Calculations on thermal ALD of CoSi2 on Si-terminated CoSi2(111) from Co(tmeda)Cl2, then SiCl4, then H2 (doses: 10 Pa for 2 s then 100 Pa for 10 s then 100 Pa for 10 s, with 5 s purges, tmeda: tetramethylethylenediamine) with a mean-field microkinetic model on r²SCAN+rVV10//rev-vdW-DF2 (worse than guessing on published processes) (remark: this model missed its lab check; growth from the precursor alone may be false; the precursor already loosens a ligand as it lands; the model has no sink for the precursor's carbon, so any that stays limits growth; some by-products' volatility is assumed; saturation is unsure, as dense layers rebuild the surface; no growth of CoSi2; that may be false, as this functional puts deposition too far uphill) yield a net Co GPC at 100 °C of 0.00 atoms/nm² and a net Si GPC at 100 °C of 0.00 atoms/nm².